| Formula | Space group | Method | Result |
|---|---|---|---|
| CaCuN | P42/mmc | r2SCAN | magnetization M 0.00 Bohr magnetons per atom |
| tetragonal Ca2Fe3RhAs4 | P4_2/mcm | r2SCAN | density 5.90 g/cc; energy above the lowest-energy combination of other phases 79 meV per atom; E_coh per atom 4.12 eV per atom; density of states at the Fermi energy 0.44 per eV per atom |
| triclinic Ba2V2Se5 | P-1 | r2SCAN | volume per atom 27.9 A^3/atom |
| VAs2O6 | P-31m | r2SCAN+U | magnetization M 0.00 Bohr magnetons per atom |